{"compound": "AsBePSn", "space_group": "Cc, no. 9", "method": "DFT-r2SCAN", "V/N [Å3/atom]": 21.1}
{"compound": "Pd4Sc5Si6", "space_group": "Immm, no. 71", "method": "DFT-r2SCAN", "ΔE_f [eV/atom]": -0.99}
{"compound": "Ca3Lu4O9", "space_group": "R3, no. 146", "system": "(01-12) face", "method": "DFT-r2SCAN", "γ_surf [J/m²]": 1.23}
{"compound": "U2PtC2", "space_group": "I4/mmm", "method": "phonons alone in PBEsol, with the spins held in order, at 300 K", "electron mean free path due to electron-phonon scattering at room temperature [nm]": 6.8, "ρ_ph(300 K) [μΩ-cm]": 37.04}
{"compound": "Ga2O4Pb", "space_group": "Ama2, no. 40", "method": "Boltzmann equation in r2SCAN", "coherence fraction κ_C/(κ_P + κ_C) at room temperature from r2SCAN BTE calculations [%]": 25.55, "max/min LTC anisotropy at room temperature (DFT-r2SCAN + BTE)": 1.14, "minimum over directions of the lattice thermal conductivity κ_l at room temperature from r2SCAN Boltzmann transport [W/(m·K)]": 1.16, "r2SCAN BTE mode-averaged phonon linewidth normalized by frequency at room temperature [%]": 4.85, "r²SCAN-calculated mean κ_ph at room temperature [W/(m·K)]": 1.22}
{"compound": "alpha′H-calcium orthosilicate", "method": "r2SCAN0", "net spin moment [μ_B/atom]": 0.00}
{"compound": "Ga4Sb2SeSi", "space_group": "I-42m, no. 121", "method": "Boltzmann equation in r2SCAN+rVV10", "coherence fraction κ_C/(κ_P + κ_C) at room temperature from r2SCAN BTE calculations [%]": 0.96, "max/min LTC anisotropy at room temperature (DFT-r2SCAN + BTE)": 1.17, "minimum over directions of the lattice thermal conductivity κ_l at room temperature from r2SCAN Boltzmann transport [W/(m·K)]": 8.88, "r2SCAN BTE mode-averaged phonon linewidth normalized by frequency at room temperature [%]": 0.83, "BTE-calculated mean phonon thermal conductivity κ_ph at room temperature using the r²SCAN functional [W/(m·K)]": 9.87}
{"compound": "Bi2OTe2", "space_group": "P4/nmm, no. 129", "method": "rev-vdW-DF2", "V/N [Å3/atom]": 28.5}
{"compound": "InS6Sc3", "space_group": "R3, no. 146", "method": "DFT-r2SCAN", "bulk elastic modulus [GPa]": 86}
{"compound": "AlGeZr4", "space_group": "I422, no. 97", "method": "isotropic Eliashberg theory in r2SCAN", "superconducting critical temperature T_c from the isotropic Eliashberg equations [K]": 0.3}
{"compound": "LiNbO3-type ZnSnO3", "space_group": "R3c", "method": "the Wannier-Mott model (on r2SCAN's masses and permittivity)", "remark": "by the Wannier-Mott model", "calculated excitonic binding energy entering the optical bandgap [eV]": 0.15}
{"compound": "ZnIn2SnO6", "space_group": "Ibca", "method": "DFT-r2SCAN", "G [GPa]": 65, "modulus of elasticity in tension [GPa]": 173}
{"compound": "rhombohedral tetraaluminium tricarbide", "method": "strained cells' stresses (r2SCAN+rVV10)", "P-wave modulus (AMSET input) [GPa]": 338}
{"compound": "CrNdO4Sr", "space_group": "I4mm, no. 107", "method": "DFT-HSE06", "density [g cm⁻³]": 6.40, "energy relative to the most stable decomposition products [meV/atom]": -12}
{"compound": "strontium metasilicate", "space_group": "P-1, no. 2", "method": "r2SCAN, of the electrons alone, at long wavelengths", "birefringence": 0.027, "refractive index n": 1.653, "expt.": "SrSiO3 (monoclinic): refractive index 1.599 (at 589 nm, smaller of two listed indices)"}
{"compound": "Ca8Fe2MnN8", "space_group": "C2/m, no. 12", "method": "r2SCAN, from the optical spectrum", "Drude plasma frequency [eV]": 1.16}